* Co$_2$Nb (space group P6$_4$22), at 4.5 GPa: PBE N(E) within ~0.2 eV of E$_F$ 1.221 states/eV per atom, spin polarisation of the electronic states near the Fermi level -38.86 %, largest single-site spin moment (m$_{max}$) 0.267 μ_B
* N$_2$VW (space group Pmm2): PET-OMat-S (machine-learned potential) wavenumber of the lowest-lying optical phonon at the Brillouin zone centre (negative if imaginary) 203.0 cm^-1